DFT results

r2SCAN predicts that Sc$_{3}$Y$_{2}$Ga$_{2}$N$_{7}$ (space group R3m) (+2.4% equibiaxial strain in (0001)) has a hole effective mass m$_{h}$* harmonically averaged over directions of 0.539 mₑ, a strain energy per atom of 17.87 meV atom⁻¹ and an average in-plane normal stress (+ tensile, − compressive) of 9.951 GPa.
HSE06 predicts that Cs$_{3}$Rb$_{2}$CuBiSb (space group R3m) (pressure: 4 GPa) has a volume of 36.3 Å3/atom.
PET-OMat-S (machine-learned potential) gives Ta$_{3}$MnFe$_{2}$ (space group P4/mmm) a lowest ω$_{opt}$(Γ) (< 0 if imaginary) of 74.86 cm⁻¹.
r²SCAN+rVV10 predicts that PdF2-type nickel(II) fluoride (up-up-down-down spin configuration) has a largest local spin magnetic moment μ$_{spin}$ of 1.750 Bohr magnetons and a ΔE with respect to the FM-start solution of -18.59 meV per Ni atom. When NiF2 (rutile, P42/mnm) is measured, the ordered moment is 2 μB (for Ni).
DD-RSH-CAM gives Li$_{5}$NBr$_{2}$ (space group Immm) (-1.5% equibiaxial strain in (001)) a calculated energy gap of 4.48 eV.
r2SCAN gives AuAgSn4 (space group I-4m2) a mean density of states in a window of roughly ±0.2 eV centred on E$_{F}$ of 0.449 states/eV per atom.
rVV10 predicts that methane (space group I$\bar{4}$3m) (remark: doubtful) has a hole effective mass m$_{h}$* harmonically averaged over directions of 1.925 mₑ.
r2SCAN predicts that Sc$_{2}$GaSb (space group Cmcm) (uniaxial strain ∥ [001]: -3.6%) has a mean density of states in a window of roughly ±0.2 eV centred on E$_{F}$ of 0.457 states/eV per atom, a strain energy per atom of 8.987 meV atom⁻¹ and a σ (uniaxial, tension positive) of -3.167 GPa.
r2SCAN predicts that Sr$_{3}$Au$_{6}$Zn$_{3}$AlGa$_{2}$ (space group F222) (-0.5% equibiaxial strain in (010)) has a distance from Zn to its farthest first-shell neighbor of 2.613 Å.
r²SCAN-L predicts that ZnAl2Se4 (space group R-3m) (remark: doubtful) has an effective mass of electrons of 0.19 mₑ.
r2SCAN predicts that Hf$_{6}$AlGaN$_{2}$ (space group Amm2) (uniaxial strain ∥ [001]: +0.8%) has a distance from Hf to its farthest first-shell neighbor of 2.260 Å and a strain averaged over the two transverse directions of -0.212 %.
r2SCAN gives Cd$_{4}$MnPd$_{5}$ (space group P4/mmm) (spin polarization neglected) (remark: doubtful: it includes the strain energy of another functional's geometry) a total energy relative to the ferromagnetically initialized calculation of 2658 meV per Mn atom.
r2SCAN predicts that Be3Zn3SeTe5 (space group P3m1) has a hole effective mass m$_{h}$* harmonically averaged over directions of 0.363 mₑ.
HSE06 gives Zn$_{4}$P (space group Pm$\bar{3}$m) a mean density of states in a window of roughly ±0.2 eV centred on E$_{F}$ of 0.315 states/eV per atom.
rev-vdW-DF2 gives dipotassium oxide (space group R$\bar{3}$m) a C11 of 34.26 GPa, a C12 of 10.31 GPa, a C13 of 2.94 GPa, a C33 of 5.31 GPa and a C44 of 0.15 GPa.
LDA predicts that Pt$_{3}$Ti$_{2}$CuAl$_{6}$ (space group Cmmm) has a mean density of states in a window of roughly ±0.4 eV centred on E$_{F}$ of 0.497 states/eV per atom.